Computed values

RbMg4Sb3 in R-3m
functional: GGA-PBEsol
C13: 12.68 GPa
C33: 45.70 GPa
C44: 17.72 GPa
Poisson's ratio (Voigt–Reuss–Hill average): 0.239
speed of sound (longitudinal, polycrystalline): 3.848 km/s
transverse acoustic velocity v_T in polycrystalline form: 2.255 km/s